Calculated properties

HSE06 hybrid DFT predicts that lutetium replacing hafnium complexed with an oxygen-site vacancy in baddeleyite-type hafnium oxide (3-fold Hf-coordinated O site, mean distance 2.08 Å, total magnetic moment 1 μB for q = 0 and 0 μB for q = -1) (remark: such barriers missed their lab check, and real ones can be far lower) has a classical capture barrier from the configuration-coordinate curves (electron capture at charge 0) of 0.02 eV and a Marcus capture barrier (electron capture at charge 0) of 0.01 eV.